harmonic transition-state theory on r²SCAN+rVV10//rev-vdW-DF2 gives the reaction MoO2Cl2* → MoO2Cl* + Cl* on Mo(110) precovered with 10.7 O per nm² (1.12 nm² cell) (remark: the same calculation in rev-vdW-DF2 missed its lab check on clean surfaces' barriers; the layer rearranges into a higher form than its reference, and a lower one may exist; an adsorbed state may be short-lived; it may split as it lands; the layer has a lower arrangement that the search missed; the barrier may be far too high, as the path may not begin at the reactant's lowest pose; no saddle was found on the path; may be too fast, as any rise to the separated fragments isn't counted) a log10 of the rate constant of the forward reaction in s⁻¹ at 200 °C of 1.3, a log10 of the rate constant of the forward reaction in s⁻¹ at 300 °C of 3.4 and a log10 of the rate constant of the forward reaction in s⁻¹ at 400 °C of 4.8.

harmonic transition-state theory on r²SCAN+rVV10//rev-vdW-DF2 gives the surface reaction NH(ads) → H(ads) + N(ads) on Ir(111) (remark: the same calculation in rev-vdW-DF2 missed its lab check on barriers) a log10 of the rate constant of the forward reaction in s⁻¹ at 200 °C of 2.0, a log10 of the rate constant of the forward reaction in s⁻¹ at 300 °C of 4.0, a log10 of the rate constant of the forward reaction in s⁻¹ at 400 °C of 5.4 and a log10 of the backward rate constant in site⁻¹ s⁻¹ at 300 °C and unit coverages of 3.9.

harmonic transition-state theory on r²SCAN+rVV10//rev-vdW-DF2 gives the reaction CH3N(CH2)NH2* → CH3N(CH)NH2* + H* on Co(0001) (remark: the same calculation in rev-vdW-DF2 missed its lab check on barriers) a log10 of the rate constant of the forward reaction in s⁻¹ at 200 °C of 8.3, a log10 of the rate constant of the forward reaction in s⁻¹ at 300 °C of 9.2, a log10 of the rate constant of the forward reaction in s⁻¹ at 400 °C of 9.8 and a log10 of the backward rate constant in site⁻¹ s⁻¹ at 300 °C and unit coverages of 7.3.

harmonic transition-state theory on r²SCAN+rVV10//rev-vdW-DF2 gives the Langmuir–Hinshelwood step cyclo[C(CH(CH$_{3}$)$_{2}$)CH(O)CHC(CH$_{2}$)CHCH](a) + O(a) → cyclo[C(C(CH$_{3}$)$_{2}$)CH(O)CHC(CH$_{2}$)CHCH](a) + OH(a) over Ru(0001) (remark: the same calculation in rev-vdW-DF2 missed its lab check on barriers) a log10 of the forward rate constant in s⁻¹ at 200 °C, per site at unit coverages of -5.1, a log10 of the forward rate constant in s⁻¹ at 300 °C, per site at unit coverages of -1.9, a log10 of the forward rate constant in s⁻¹ at 400 °C, per site at unit coverages of 0.4 and a log10 of the backward rate constant in site⁻¹ s⁻¹ at 300 °C and unit coverages of 4.0.